DFT results

Task: estimate the WC result for Hg1 Pd1 Pt1 Te3 (C2/m).
Answer: near-Fermi-level density of states (DOS, window half-width ≈ 0.4 eV) 0.292 states/eV per atom

Task: estimate the DFT-PBEsol result for the point defect P$_\text{C}$ in Hf$_2$CH (R-3m) (site fraction 1/7).
Answer: near-Fermi-level density of states (DOS, window half-width ≈ 0.4 eV) 0.439 states/eV per atom

Task: estimate the PBE+D3(BJ) result for a neutral Hg-on-Mg antisite (5-fold site) in Mg5Hg3 (P63/mcm) (32-atom cell).
Answer: near-Fermi-level density of states (DOS, window half-width ≈ 0.4 eV) 0.287 states/eV per atom

Q: What does DFT-PBEsol give for a neutral B interstitial in L10 VIr (P4/mmm) (under +0.75% of biaxial strain in the (001) plane, 32-atom cell)?
A: The near-Fermi-level density of states (DOS, window half-width ≈ 0.4 eV) is 0.918 states/eV per atom.

Q: What does DFT-r2SCAN give for ordered TiSi$_{0.5}$Ge$_{0.5}$ (C2/m)?
A: The near-Fermi-level density of states (DOS, window half-width ≈ 0.4 eV) is 0.537 states/eV per atom.

Task: estimate the DFT-PBEsol result for the point defect H$_\text{i}^{0}$ in body-centered cubic Nb (32-atom simulation cell) (remark: doubtful).
Answer: near-Fermi-level density of states (DOS, window half-width ≈ 0.4 eV) 1.288 states/eV per atom

Q: What does MS2 give for ordered Sn$_{0.5}$Ge$_{0.5}$ (P3m1)?
A: The near-Fermi-level density of states (DOS, window half-width ≈ 0.4 eV) is 0.133 states/eV per atom.

Q: What does DFT-PBE give for the point defect I$_\text{Te}$ (site 3 of 4) in S4 Te4 V3 W1 (P3m1) (dopant: I, 25%)?
A: The near-Fermi-level density of states (DOS, window half-width ≈ 0.4 eV) is 0.448 states/eV per atom, the degree of spin polarisation around E$_F$ is -21.99 %, the total spin magnetic moment of the cell is 1.76 μB and the maximum local spin moment is 0.829 μB.

Task: estimate the DFT-PBEsol result for the point defect V$_\text{Si}^{0}$ in C11b NbSi$_2$ (I4/mmm) (27-atom simulation cell).
Answer: near-Fermi-level density of states (DOS, window half-width ≈ 0.4 eV) 0.424 states/eV per atom

Task: estimate the r2SCAN+rVV10 result for HfZrN2 (P4/mmm) (under +1% of biaxial strain in the (001) plane).
Answer: near-Fermi-level density of states (DOS, window half-width ≈ 0.4 eV) 0.301 states/eV per atom

Q: What does AM05 give for the point defect O$_\text{i}^{0}$ in ordered Si$_{0.5}$Sn$_{0.5}$ (Cm) (30-atom simulation cell)?
A: The near-Fermi-level density of states (DOS, window half-width ≈ 0.4 eV) is 0.092 states/eV per atom.

Task: estimate the DFT-PBEsol result for O substituting for N in Fe4N (Pm-3m) (12.5% O).
Answer: near-Fermi-level density of states (DOS, window half-width ≈ 0.4 eV) 1.068 states/eV per atom, degree of spin polarisation around E$_F$ -36.19 %, total spin magnetic moment of the cell 72.87 μB and maximum local spin moment 2.917 μB